Calculated properties

* Ge(111), each top Ge atom capped by one H, after adsorption of 2.4 HCl nm⁻², periodic surface cell, 1.25 nm² in area: rev-vdW-DF2//r²SCAN+rVV10 (remark: a rebuilt layer, which a real surface needn't reach; r2SCAN+rVV10 missed its lab check on level shifts) shift of the vacuum level from the unmodified surface (against the potential deep in the slab) 0.70 eV
* reconstruction of the clean β-phase Si₃N₄ (0001) face, with 2.7 N removed per nm² and 3 Br put in place of each, periodic surface cell, 1.50 nm² in area: r²SCAN+rVV10 (remark: a rebuilt layer, which a real surface needn't reach) shift of the vacuum level from the unmodified surface (against the potential deep in the slab) 0.03 eV